{"compound": "MnPt2Al", "space_group": "Fm-3m", "method": "DFT (r2SCAN)", "magnetic moment per atom [Bohr magnetons per atom]": 1.12}
{"compound": "α-iron phosphate", "space_group": "P3121, trigonal", "method": "DFT-PBE", "remark": "not the ground state", "magnetic moment per atom [Bohr magnetons per atom]": 0.83}
{"compound": "CoPd", "space_group": "P4/mmm", "measured": "CoPd (Fm-3m): saturation moment per atom = 1.16 μB (extrapolated to 0 K and infinite field, magnetic induction)", "method": "LDA (VWN)", "magnetic moment per atom [Bohr magnetons per atom]": 1.10}
{"compound": "Mn2HgTe3", "space_group": "I-4m2, tetragonal", "system": "spin-polarized, FM", "method": "DFT (r2SCAN)", "magnetic moment per atom [Bohr magnetons per atom]": 1.67}
{"compound": "HfMoN2F2", "space_group": "P-4m2", "system": "on the lattice of HfZrN2F2", "method": "revPBE", "magnetic moment per atom [Bohr magnetons per atom]": 0.33}
{"compound": "HfVSe4", "space_group": "P2/m, monoclinic", "method": "DFT-PBE", "magnetic moment per atom [Bohr magnetons per atom]": 0.19}
{"compound": "PdMnSb", "space_group": "I-4m2, tetragonal", "measured": "PdMnSb (C1b, F-43m): saturation moment per atom = 1.32 μB", "method": "SCAN", "remark": "not the ground state", "magnetic moment per atom [Bohr magnetons per atom]": 0.00}
{"compound": "NbReS2Se2", "space_group": "P-6m2", "method": "r2SCAN+rVV10", "magnetic moment per atom [Bohr magnetons per atom]": 0.07}